DFT results

- bare TiN(100), reaction TiI4 → TiI3* + I*, 1.16 nm² cell: r²SCAN+rVV10 (remark: not checked against measurements) reaction energy from the separated reactants to the adsorbed products -3.81 eV
- IrO* → Ir* + O* on Ir(211): rev-vdW-DF2 (remark: this method puts whole depositions too far uphill) ΔEr (each adsorbed species calculated separately) 0.11 eV
- amorphous Si3N4 with 4.3×10¹⁴ cm⁻² NH2 and 4.3×10¹⁴ cm⁻² NH, reaction N-H* + MoO2Cl2 → N-MoO2Cl* + HCl at a full inhibitor layer of pinacolborane (bound by HBpin + H* → BC6H12O2* + H2; 1.7 per nm²), 1.16 nm² cell: HSE06-D3(BJ)//r²SCAN+rVV10 (remark: not checked against measurements; its edge-sharing tetrahedra may be unusually reactive; one patch of a glass that a learned potential made; the slab has a lower form) reaction energy including product desorption, relative to the separated reactants -0.05 eV
- surface reaction hfac(ads) + N2H4(ads) → Hhfac(ads) + NH2NH(ads) on Ru(0001), Hhfac: hexafluoroacetylacetone (enol), hfac: hexafluoroacetylacetonate: rev-vdW-DF2 (remark: not checked against measurements) ΔEr (each adsorbed species calculated separately) -0.27 eV
- the reaction NH* + O* → OH* + N* on Si-terminated hexagonal MoSi2(10-11): rev-vdW-DF2 (remark: not checked against measurements) ΔEr (each adsorbed species calculated separately) 0.86 eV
- BHCl* dissociation to BH* + Cl* at the (111) surface of nickel: RPBE//rev-vdW-DF2 (remark: not checked against measurements) ΔEr (each adsorbed species calculated separately) -0.05 eV
- AlClF(a) → AlCl(a) + F(a) on the Al-terminated (110) face of Al3Ta: optB88-vdW//rev-vdW-DF2 (remark: this method puts whole depositions too far uphill) ΔEr (each adsorbed species calculated separately) 0.65 eV
- the reaction CH3OH* → CH3O* + H* on Mo(110) precovered with 7.1 F per nm², 1.12 nm² cell: optB88-vdW//rev-vdW-DF2 (remark: not checked against measurements) ΔEr (each adsorbed species calculated separately) -1.07 eV
- Cu2O(100) with 5.6 bridging OH per 100 Å² (model for the native oxide on copper), reaction C3H9OSi* + H2O → C3H10OSi + OH* at a full inhibitor layer of (dimethylamino)trimethylsilane (bound by SiMe3(NMe2) + H* → SiC3H9* + C2H7N; 2.8 per nm²), 1.43 nm² cell: r²SCAN+rVV10 (remark: this method missed its lab check on layers' densities and losses) reaction energy including product desorption, relative to the separated reactants 0.34 eV
- reaction chain-C6* → CCCCC* + C* on Ni-terminated δ-Ni2Si(100) (axes b < a < c), chain-C6: a chain of bare carbon atoms: r²SCAN+rVV10//rev-vdW-DF2 (remark: not checked against measurements) ΔEr (each adsorbed species calculated separately) 0.78 eV
- the reaction AlI2* → AlI* + I* on Al/Ni-terminated NiAl(110): optB88-vdW//rev-vdW-DF2 (remark: this method puts whole depositions too far uphill) ΔEr (each adsorbed species calculated separately) -0.03 eV
- bond scission in Ta(NH)F* to give TaF* and NH* on the N-terminated ε-TaN(10-11) slab: rev-vdW-DF2 (remark: this method puts whole depositions too far uphill) ΔEr (each adsorbed species calculated separately) 0.22 eV
- the reaction SiHF3* → SiHF2* + F* on Si/Ti-terminated C54-TiSi2(131) (axes a < b < c): optB88-vdW//rev-vdW-DF2 (remark: not checked against measurements) ΔEr (each adsorbed species calculated separately) -0.72 eV
- the reaction CH2CCHCC* → CHCCHCC* + H* on Al/Rh-terminated RhAl(110): RPBE//rev-vdW-DF2 (remark: not checked against measurements) ΔEr (each adsorbed species calculated separately) -0.02 eV
- hydrogenated amorphous silicon (a-Si:H) containing 10% hydrogen (H12Si108 supercell), reaction Si-H + HF → Si-F + H2 of one molecule with one Si-H bond, lowest found in a search over such bonds: PBE0-D3(BJ) on r²SCAN+rVV10 geometries (remark: the same calculation in r2SCAN+rVV10 missed its lab check on reaction energies; a learned potential made the glass; some cells of the glass have a lower form) reaction energy (relative to the gas-phase molecule and pristine glass, by-product in the gas phase, negative if exothermic) -0.94 eV
- decomposition of chemisorbed or physisorbed AlFI2 to surface-bound AlFI and I on Al/Co-terminated CoAl(110): optB88-vdW//rev-vdW-DF2 (remark: this method puts whole depositions too far uphill; an adsorbate has partly split; a bond is so stretched that an adsorbate may be little more than its pieces) ΔEr (each adsorbed species calculated separately) -0.43 eV
- hydrogen-passivated silicon (110) surface outside the reaction site, reaction SiH3* → SiH* + H2(g) (elimination from an adsorbed fragment; the group's H leaves with one of its own H atoms) at two bonded surface atoms (Ge-SiH3 and Ge-H), 1.25 nm² cell: r²SCAN+rVV10 (remark: not checked against measurements) net reaction energy to the desorbed, separated products 2.10 eV, ΔEr to the adsorbed product state, prior to desorption 2.03 eV, energy needed to release the adsorbed product into the gas phase 0.07 eV
- clean Si(001)-2×1 with rebonded SB steps, reaction Si2H6(g) → Si2H5* + H* (dissociative adsorption) at two neighbouring rebonded atoms at a step's foot (bare Si and bare Si), 4.73 nm² cell: rev-vdW-DF2//r²SCAN+rVV10 (remark: not checked against measurements; a structure isn't fully relaxed; its electronic state is in doubt; the steps were kept buckled, though a level form with spins is lower in some methods) reaction energy with the separated reactants as the zero of energy, to the product -2.27 eV
- the reaction N2H4* → 2 NH2* on Hf/N-terminated HfN(100): rev-vdW-DF2 (remark: not checked against measurements; the program warned about an electronic state) ΔEr (each adsorbed species calculated separately) -2.72 eV
- methylated amorphous SiO2 with 2.8 × 10¹⁴ Si-CH3/cm² and 1.4 × 10¹⁴ OH/cm² (SiOCH model), reaction O-H* + HfCp(NMe2)3 → O-Hf(C5H5)(NMe2)2* + HNMe2 (HfCp(NMe2)3 = (cyclopentadienyl)tris(dimethylamido)hafnium), 1.45 nm² cell: rev-vdW-DF2//r²SCAN+rVV10 (remark: not checked against measurements; one patch of a glass that a learned potential made; the slab may have a lower form) reaction energy from the separated reactants to the adsorbed products -1.89 eV, reaction energy including product desorption, relative to the separated reactants -1.42 eV, energy cost of desorbing the volatile by-product 0.47 eV
- AlHBr2* dissociation to AlHBr* + Br* at the (110) surface of tungsten: r²SCAN+rVV10//rev-vdW-DF2 (remark: this method puts whole depositions too far uphill) ΔEr (each adsorbed species calculated separately) -0.72 eV
- amorphous phase of Ta2O5, reaction Ta-O + HF → Ta-F + H-O of one molecule with one Ta-O bond, mean over 3 typical bonds: PBE0-D3(BJ) on r²SCAN+rVV10 geometries (remark: the same calculation in r2SCAN+rVV10 missed its lab check on reaction energies; a learned potential made the glass; the search is unsure in glasses with a metal; many such bonds gave no path; at some sites the attacked bond doesn't fully break) energy change on reaction, starting from the free gas and the gas-free glass (negative when favoured) 0.55 eV
- surface step TiHCl3* + H* → TiCl3* + H2* on γ-TiAl(110) terminated by Al: r²SCAN+rVV10//rev-vdW-DF2 (remark: this method puts whole depositions too far uphill; the energy of spin polarization is rev-vdW-DF2's; the slab's lower magnetic state isn't used) ΔEr (each adsorbed species calculated separately) 1.24 eV
- CH3CH2CH2CH(a) → CH3CH2CH2C(a) + H(a) on the Si-terminated (10-12) face of NbSi2: r²SCAN+rVV10//rev-vdW-DF2 (remark: not checked against measurements) ΔEr (each adsorbed species calculated separately) -0.22 eV
- (3 NH2 + 1 NH3) per 4 top Al atoms on AlN(0001), reaction N-H* + Ru(C6H6)(chd) → N-Ru(C6H6)(chd·H)* (Ru(C6H6)(chd) = (benzene)(1,3-cyclohexadiene)ruthenium), 1.00 nm² cell: rev-vdW-DF2//r²SCAN+rVV10 (remark: not checked against measurements; includes a surface proton's move; the polar slab has an unscreened field) reaction energy to the adsorbed products relative to the separated reactants (annealed surface) 0.86 eV
- splitting of CCHCCHCO* into co-products CHCCHC* and CO* on the (111) face of rhodium: r²SCAN+rVV10//rev-vdW-DF2 (remark: not checked against measurements; the slab's lower magnetic state isn't used) ΔEr (each adsorbed species calculated separately) -0.59 eV
- clean Cu(111) surface, reaction HexSH → C6H13S* + H* (by S-H scission; HexSH = hexanethiol), 0.88 nm² cell: r²SCAN+rVV10 (remark: not checked against measurements) reaction energy to the adsorbed products relative to the separated reactants (annealed surface) -2.18 eV
- amorphous InGaZnO4, reaction Zn-O + H2O → Zn-OH + H-O of one molecule with one Zn-O bond, at one 1.89 Å bond picked as typical, with the attacked Zn bonded to 4 O, and the leaving O to 2 Ga and 1 Zn at angles of 114° and 128° to the bond: rev-vdW-DF2 on r²SCAN+rVV10 geometries (remark: the same calculation in r2SCAN+rVV10 missed its lab check on reaction energies; a learned potential made the glass; other bonds change too; the search is unsure in glasses with a metal; the attacked bond doesn't fully break) energy change on reaction, starting from the free gas and the gas-free glass (negative when favoured) 0.29 eV
- amorphous Al2O3 with 7.2 OH per nm², reaction O-H* + MoO2Cl2 → O-MoO2Cl* + HCl at a full inhibitor layer of HCOOH (bound by HCOOH + OH* → CHO2* + H2O; 4.5 per nm²), less one molecule per cell,, 1.11 nm² cell: r²SCAN+rVV10 (remark: not checked against measurements; one patch of a glass that a learned potential made; the slab has a lower form) reaction energy from the separated reactants to the adsorbed products -0.19 eV, reaction energy including product desorption, relative to the separated reactants 0.33 eV
- the reaction Al(acac)* → Al* + acac* on Co(0001), acac: acetylacetonate: RPBE//rev-vdW-DF2 (remark: this method puts whole depositions too far uphill) ΔEr (each adsorbed species calculated separately) 2.49 eV
- the reaction SiBr2CH3* → SiBrCH3* + Br* on Si-terminated tetragonal WSi2(112): optB88-vdW//rev-vdW-DF2 (remark: not checked against measurements) ΔEr (each adsorbed species calculated separately) -0.35 eV
- a-HfO2 (6.7 OH/nm²), reaction Ru(tmm)(CO)3 → Ru(tmm)(CO)2* + CO (Ru(tmm)(CO)3 = tricarbonyl(trimethylenemethane)ruthenium) at a full inhibitor layer of (dimethylamino)trimethylsilane (bound by SiMe3(NMe2) + H* → SiC3H9* + C2H7N; 2.5 per nm²), less one molecule per cell,, 1.19 nm² cell: HSE06-D3(BJ)//r²SCAN+rVV10 (remark: not checked against measurements; one patch of a glass that a learned potential made) reaction energy from the separated reactants to the adsorbed products 0.32 eV, reaction energy including product desorption, relative to the separated reactants 0.63 eV